Computed values

tetragonal Fe8Si (I4/mmm) (NM calculation) was studied in HSE12s, where its density of states within about 0.4 eV of the Fermi level equals 0.364 states/eV per atom.
tetragonal Sr4Pb3O10 (I4/mmm) was studied in WC, where its density of states within about 0.4 eV of the Fermi level equals 0.405 states/eV per atom.
Within HSE06+D3(BJ), trigonal ordered SnS0.5Se1.25Te0.25 (P3m1) is found to have a density of states within about 0.4 eV of the Fermi level of 0.102 states/eV per atom.
Within r²SCAN, triclinic SrCaPd2CuGe3 (P1) (+2% uniaxial deformation along [001], cell otherwise fixed) is found to have a density of states within about 0.4 eV of the Fermi level of 0.529 states/eV per atom, an energy relative to the unstrained cell of 2.987 meV/atom and a uniaxial stress, positive in tension of 2.355 GPa.
tetragonal Cu9Ni2Au (P4/mmm) was studied in PBEsol, where its density of states within about 0.4 eV of the Fermi level equals 0.508 states/eV per atom.
Within LDA, TaTiNbW4Cr (Cm) is found to have a density of states within about 0.4 eV of the Fermi level of 0.872 states/eV per atom.
Within HSE06, cubic UGe3 (Pm-3m) is found to have a density of states within about 0.4 eV of the Fermi level of 0.581 states/eV per atom.
Within PBEsol, rhombohedral BaMnFeP2O8 (R3) (remark: not the ground state; doubtful: two programs disagree under PBEsol) is found to have a density of states within about 0.4 eV of the Fermi level of 0.338 states/eV per atom, a spin polarisation near the Fermi level of -46.43 % and a largest spin moment on one atom of 4.398 μB.
Within BEEF-vdW, tetragonal PtFe6Ni7 (P4/mmm) (pressure: 3 GPa) (remark: doubtful: the average over energy may be far from the value at the Fermi level itself, and can even change the other way) is found to have a density of states within about 0.4 eV of the Fermi level of 0.857 states/eV per atom.
TaWS5 (C2/c) (at 3 GPa) was studied in PBEsol, where its density of states within about 0.4 eV of the Fermi level equals 0.521 states/eV per atom.
Within vdW-DF2, tetragonal Ni2CoCuIn8 (P422) is found to have a density of states within about 0.4 eV of the Fermi level of 0.714 states/eV per atom.
Within r²SCAN, monoclinic Sn6S5 (C2/m) (ε_[001] = +1.6%, uniaxial) is found to have a density of states within about 0.4 eV of the Fermi level of 0.272 states/eV per atom, an energy relative to the unstrained cell of 0.668 meV/atom and a uniaxial stress, positive in tension of 0.482 GPa.
Within PBEsol, Ba5Ga5Sn (P-6m2) (+1.2% biaxial strain in the (0001) plane) is found to have a density of states within about 0.4 eV of the Fermi level of 0.431 states/eV per atom, an energy relative to the unstrained cell of 2.038 meV/atom and a mean in-plane stress, positive in tension of 0.806 GPa.
Within HLE17, CaMn7O12 (Im-3) (remark: not the ground state) is found to have a density of states within about 0.4 eV of the Fermi level of 0.145 states/eV per atom, a spin polarisation near the Fermi level of 100 % and a largest spin moment on one atom of 4.006 μB.
Within r²SCAN, Cr3W6Mo2 (C2/m) is found to have a density of states within about 0.4 eV of the Fermi level of 0.620 states/eV per atom.
Within BEEF-vdW, monoclinic Co3Au3In2 (Pm) is found to have a density of states within about 0.4 eV of the Fermi level of 0.963 states/eV per atom and a largest spin moment on one atom of 1.494 μB.